Crystal & Symmetry & System & Method & Remark & Result \\
\hline
ZnGaInO$_4$ & P2/m & ($\mathrm{N_{O}}$ + $\mathrm{Vac_{In}}$) complex, Ga and Zn ordered in rows, charge +2, C1 symmetry, local vibrational mode: the highest of 3 & DFT-r2SCAN & - & share of the mode's kinetic energy (on the defect's N) 0.53; share of the mode's kinetic energy (on an O 1.27 Å from the defect's N) 0.24; share of the mode's kinetic energy (on an O 1.26 Å from the defect's N) 0.23 \\
single adatom of Cu on Ru(0001) with one quarter of its top-layer sites taken by Sb & - & - & transition-state theory on RPBE with PBEsol's prefactor & not checked against measurements; the added element's arrangement is assumed & rate per path of hopping in the easiest direction (25 °C) 12000 s⁻¹; rate per path of hopping in the easiest direction (100 °C) 550000 s⁻¹; rate per path of hopping in the easiest direction (250 °C) 4.5e+07 s⁻¹; rate per path of hopping in the easiest direction (400 °C) 5.1e+08 s⁻¹ \\
amorphous SiO$_2$ with a surface fluorine density of 4.1 nm⁻² & - & O atom (in C2H4O; bonded to C, and to Si of the surface) of reacted MeCHO (inserted into a surface Si-O bond), surface coverage 0.69 nm⁻² & PBEsol ΔSCF on r²SCAN+rVV10 geometries & its lab check passed, but had no case like this; one small patch, and a learned potential made the glass; the surface is metastable, as it has a lower form; other products may be lower & core-level O 1s binding energy (from the vacuum level of the adsorbate-free surface, calibrated to one measured line) 538.48 eV; core-level O 1s binding-energy shift (relative to the substrate's own line) -0.29 eV \\
gas-phase reaction Cu(NEtMe) → Cu + NEtMe & - & - & r²SCAN-D4//PBE0-D3(BJ) & not checked against measurements & bond dissociation enthalpy at 298 K 194.3 kJ/mol \\
a-Ta$_2$O$_5$ slab with 4.7 surface OH per nm² & - & reaction O-H* + Hf(MeCp)2Me(OMe) → O-Hf(MeCp)2Me* + MeOH (Hf(MeCp)2Me(OMe) = methoxo(methyl)bis(methylcyclopentadienyl)hafnium), supercell area 1.27 nm², p$_{gas}$ = 10 Pa & transition-state theory on r²SCAN+rVV10 & this method missed its lab check on sticking probabilities; one patch of a glass that a learned potential made; the adsorbed molecule has a nearly broken bond; the slab has a lower form; with estimated vibrations & log10 of the net rate per site in s⁻¹, ignoring competing reactions (150 °C) 4.1; log10 of the net rate per site in s⁻¹, ignoring competing reactions (250 °C) 4.1; log10 of the net rate per site in s⁻¹, ignoring competing reactions (350 °C) 3.9; log10 of the net rate per site in s⁻¹, ignoring competing reactions (450 °C) 3.3 \\
MoCl$_5$ adsorbate on a bare m-HfO$_2$($\bar{1}$11) slab & - & non-dissociative adsorption, θ = 0.76 nm⁻² & r²SCAN+rVV10 & at best metastable, as a reacted form is lower in r2SCAN+rVV10 & net Bader charge on the adsorbate -0.43 e; vacuum level shift on adsorption 0.74 eV; magnitude of the adsorbate's Hirshfeld spin moment 1.03 μB \\
Ti(OMe)4 adsorbed on bare Ir(111) & - & coverage 0.98 per nm², intact & rev-vdW-DF2 & - & shortest bond from adsorbate Ti to surface Ir 2.45 Å \\
gaseous Ta(NtBu)(NMe2)3 & - & name: (tert-butylimido)tris(dimethylamido)tantalum & r²SCAN-D4//ωB97X-D3(BJ) & not checked against measurements & vertical ionization energy 6.69 eV; adiabatic ionization energy 6.63 eV \\